ZnS in P3m1, #156, Si-for-S substitution (Si_S) (site 6 of 8), 1 of 24 replaced; r2SCAN meta-GGA; total magnetic moment per cell 2 μB; maximum atom-resolved spin moment 0.382 μB
MgNi2In4 in R-3m, (10-11) surface, 11.1 Å film; SG4; density of states N(E) averaged over approximately E_F ± 0.2 eV 0.561 states/eV per atom
Rb2Li2ThO4 in C2/m, #12, S-for-O substitution (S_O) (4-fold site), 1 of 16 replaced; SOGGA (remark: doubtful: it includes the strain energy of another functional's geometry); energy of substitution 2.09 eV
CuInGa3 in P2_1/m, #11, (010) surface plane, film thickness 5.8 Å; HSE06 hybrid DFT (remark: doubtful: it includes the strain energy of another functional's geometry); surface energy 0.66 J m⁻²